reaction Ru(EtCp)(dmpd)(g) + 28 N2O(g) → Ru(s) + 14 CO2(g) + 10 H2(g) + 28 N2(g), dmpd: 2,4-dimethylpentadienyl by CCSD(T) with measured sublimation enthalpies -> ΔH_r at 298 K -83.11 eV
the reaction Rh(acac)3(g) + 69/2 H2O2(g) → Rh(s) + 15 CO2(g) + 45 H2O(g), acac: acetylacetonate by ωB97M(2) with measured sublimation enthalpies (remark: the same calculation in ωB97M-V missed its lab check) -> ΔH_r at 298 K -114.20 eV
the reaction AlH3(N(CH3)3)(g) + MoO2I2(g) → Mo(s) + 1/2 AlI3(g) + 1/2 AlI(g) + HCN(g) + 2 CO(g) + 11/2 H2(g) by ωB97M-V with measured sublimation enthalpies (remark: this method missed its lab check) -> ΔH_r at 298 K 2.42 eV
the reaction Ir(C2H4)2Cp(g) + 20 N2O(g) → Ir(s) + 9 CO2(g) + 9/2 H2(g) + 20 N2(g) + 2 H2O(g) by ωB97M(2) with measured sublimation enthalpies (remark: the same calculation in ωB97M-V missed its lab check) -> ΔH_r at 298 K -60.30 eV